Calculated properties

With HSE12s, we obtain for the cubic CaIrP (001) surface in P2₁3, no. 198 (12.3 Å film) (remark: doubtful: it includes the strain energy of another functional's geometry) a surface energy γ of 1.49 J/m2.
Calculations on the (110) surface of Ge3C2 in Imm2 (11.4 Å film) with DFT (LDA) (remark: doubtful: it includes the strain energy of another functional's geometry) yield a surface energy γ of 1.86 J/m2.